Calculated properties

formula, space group, case, functional, result
BaRhSO6, P312, +2.25% shear strain between [0001] and [11-20], N12, density of states within about 0.2 eV of the Fermi level 0.417 states/eV per atom; spin polarisation near the Fermi level -66.92 %; largest spin moment on one atom 0.485 μB
Pt4Cu3, R3, -1% [1-100] uniaxial strain, WC, density of states within about 0.2 eV of the Fermi level 0.815 states/eV per atom